According to r²SCAN, intermetallic YZnAl (C2/m, #12) has a site-projected magnetic moment of Y of 0.11 μB.
At the r²SCAN level, CuAmOSe (P4/nmm, #129) shows a site-projected magnetic moment of Cu of -0.04 μB, a site-projected magnetic moment of Am of 5.46 μB, a site-projected magnetic moment of O of -0.07 μB and a site-projected magnetic moment of Se of -0.04 μB.
At the r²SCAN level, intermetallic Fe<sub>5</sub>Co<sub>2</sub> (I4/mmm, #139) shows a site-projected magnetic moment of Co of 1.92 μB.
According to r²SCAN, MnPa<sub>2</sub>Se<sub>6</sub> (manganese protactinium selenide) (P2<sub>1</sub>/c, #14) has a site-projected magnetic moment of Mn of 4.07 μB and a site-projected magnetic moment of Pa of 0.31 μB.
According to r2SCAN+U, SrFeTeO<sub>6</sub> (P-31c, #163) has a site-projected magnetic moment of Fe of 3.40 μB.
According to r2SCAN+rVV10, C<sub>8</sub>H<sub>16</sub>CuN<sub>8</sub>Pt (P-1, #2) has a site-projected magnetic moment of Cu of 0.64 μB.
At the r2SCAN+U level, RbCeIn2Cl6 (R3) shows a site-projected magnetic moment of Ce of 0.99 μB.
At the r²SCAN level, LiTiVSe<sub>4</sub> (lithium titanium vanadium selenide) (Cm, #8) shows a site-projected magnetic moment of Ti of 0.17 μB and a site-projected magnetic moment of V of 1.77 μB.
According to r²SCAN, intermetallic Hf<sub>3</sub>WFe<sub>8</sub> (R3m, #160) has a site-projected magnetic moment of W of 0.04 μB.
According to r²SCAN, intermetallic Fe<sub>2</sub>Zn (I4<sub>1</sub>/amd, #141) has a site-projected magnetic moment of Zn of -0.09 μB.
At the r2SCAN+U level, KNiInF<sub>6</sub> (potassium nickel indium fluoride) (P-31c, #163) shows a site-projected magnetic moment of Ni of 1.75 μB.
At the r²SCAN level, CaAg<sub>2</sub>GaF<sub>8</sub> (calcium silver gallium fluoride) (P2/m, #10) shows a site-projected magnetic moment of Ag of 0.33 μB.
According to r²SCAN, intermetallic Ti<sub>6</sub>Fe<sub>5</sub>Ir (Cmmm, #65) has a site-projected magnetic moment of Ir of 0.11 μB.
According to r2SCAN+rVV10, GaMo<sub>4</sub>Te<sub>8</sub> (gallium molybdenum telluride) (F-43m, #216) has a site-projected magnetic moment of Mo of 0.21 μB.
At the r2SCAN+U+rVV10 level, CsSrMn2Cl8 (P-3) shows a site-projected magnetic moment of Mn of 4.03 μB.
According to r2SCAN+U, Ba<sub>2</sub>Fe(HP<sub>2</sub>O<sub>7</sub>)(P<sub>2</sub>O<sub>7</sub>) (P1, #1) has a site-projected magnetic moment of Fe of 4.07 μB.